Computed values

When the (110) face of Zn4OTe3 (P-43m) is calculated with DFT-r2SCAN, the E_surf is 0.11 J/m². When Ge5Te6 (P-3m1) (temperature: 300, grain: 20) is calculated with r²SCAN+rVV10 (remark: without scattering by electrons; metallic, and in good metals electrons carry most of the heat; the lattice part leaves out scattering by electrons, so may be too high), the direction-averaged phonon thermal conductivity of the isotopically pure crystal at 300 K from the Boltzmann transport equation with r2SCAN is 1.74 W/(m·K). We ran r²SCAN+rVV10 on Bi3Sb (R3m) and found that its fully quasi-harmonic mean linear thermal expansivity at T = 300 K computed with r2SCAN is 13.5 ppm/K and its proportion of the positive part of the thermal expansion coefficient α at 300 K cancelled by phonons with Grüneisen parameter γ < 0, from r2SCAN with van der Waals corrections is 3 %. When PuIn5 (Cmmm) is calculated with DFT-r2SCAN, the calculated electronic band gap is 0.00 eV. When KTbO2 (R-3m) is calculated with r²SCANh (remark: without LO-TO splitting), the top zone-centre optical mode is 486 cm^-1. When BiSb (R3m) is calculated with r²SCAN+rVV10, the volume is 33.2 Å³/atom. We ran DFT-r2SCAN on the (211) face of Ta2Be (I4/mcm) and found that its vacuum work function is 4.53 eV. In experiments on Ag2In2GeS6 (Cc), the band gap is 1.96 eV (monoclinic). We ran DFT-HSE06 on Ag2In2GeS6 (Cc) and found that its calculated smallest direct band-gap energy Eg,dir is 2.07 eV. When TaGa (Cmcm) is calculated with DFT-r2SCAN, the compression modulus is 184 GPa. We ran the Bethe-Salpeter equation (on r²SCAN's bands) on inverse spinel Zn2SnO4 (Imma) and found that its S1 exciton binding energy (BSE) is 0.206 eV, its energy of the lowest singlet exciton relative to the lowest triplet is 9.4 meV and its splitting between the lowest singlet and the first non-dark singlet is 206 meV. We ran DFT-r2SCAN on Heusler Ni2MnAl and found that its D_calc is 6.91 g cm⁻³, its E_hull (compound itself excluded from the hull) is -14 meV/atom, its atomization energy per atom is 4.53 eV/atom and its N(EF) is 0.77 per eV per atom. We ran DFT-r2SCAN on TiCoGa5 (P4/mmm) and found that its ratio of the two largest principal plasma energies (smaller/larger) is 1, its solar absorptivity of a planar surface is 46 %, its visible light transmission (VLT) at 200 nm film thickness is 0.00 %, its plasmonic FOM (−Re ε/Im ε) at 555 nm is 0.00, its reflectivity R(λ = 555 nm) is 49 % and its polarization contrast in reflectance at 555 nm is 12 points. We ran DFT-r2SCAN on Sr4Os6O19 (I23) and found that its volume is 13.4 Å³/atom. When PbAl2O5 (Cmcm) is calculated with r²SCANh, the volume is 11.5 Å³/atom. We ran G0W0 from r²SCAN on Sc2GeS (R-3m) and found that its G0W0 electron lifetime at 2 eV is 9.2 fs, its G0W0 electron inelastic mean free path at 2 eV is 3.6 nm, its G0W0 electron inelastic mean free path at 5 eV is 0.8 nm, its G0W0 hole lifetime at 2 eV is 3.9 fs and its G0W0 hole inelastic mean free path at 2 eV is 1.3 nm. In the lab, LuTaO4 (phase not stated) shows a density of 9.75 g/cm³. We ran DFT-r2SCAN on M'-LuTaO4 (P2/c) and found that its D_calc is 9.77 g cm⁻³, its E_hull (compound itself excluded from the hull) is -64 meV/atom and its atomization energy per atom is 7.47 eV/atom. We ran DFT-HSE06 on orthorhombic Sc2Mo3O12 and found that its calculated smallest direct band-gap energy Eg,dir is 5.30 eV, its calculated band-gap energy (incl. SOC) is 5.22 eV, its D_calc is 3.03 g cm⁻³ and its E_hull (compound itself excluded from the hull) is -120 meV/atom. When Ta6Nb5Rh (Immm) is calculated with DFT-r2SCAN, the volume is 17.6 Å³/atom. We ran Ziman's formula (on r²SCAN's electron-phonon coupling, with PBEsol's spin-orbit correction) on YHf2N2 (Immm) and found that its d ln ρe-ph/dT at T = 300 K (r2SCAN, SOC-corrected where applicable) is 0.417 % per K. When KBaPSe4 (Pnma) is calculated with Boltzmann equation in r²SCAN+rVV10, the mean relative phonon linewidth at 300 K (BTE, r2SCAN) is 15.16 %. We ran DFT-HSE06 on CaBi2O6 (P-31m) and found that its calculated electronic band gap is 2.81 eV. We ran DFT-r2SCAN on BaPdSn3 (I4mm) and found that its magnetic moment is 0.00 μB/atom. When D019 Sc3In is calculated with DFT-r2SCAN, the formation energy is -0.38 eV/atom. When LiZrAs (P4/nmm) is calculated with r²SCAN+D4, the calculated electronic band gap is 0.00 eV.